First-principles data

| Formula | System | Theory | Remark | Net spin on the atom (in its Voronoi cell) [electrons] | Net s spin on the atom (in its PAW sphere) [electrons] | Net p spin on the atom (in its PAW sphere) [electrons] | Net d spin on the atom (in its PAW sphere) [electrons] |
|---|---|---|---|---|---|---|---|
| silicon | Ge-H pair (Ge_Si–H_i), charge 0, spin 1/2, about C3v symmetry, nucleus: Ge with 1 H at 1.71 Å and 3 Si at 2.36 Å, part of the defect and with the most spin | HSE | this charge is never the stable one; probably depends on the cell's size | 0.163 | 0.012 | 0.101 | -0.001 |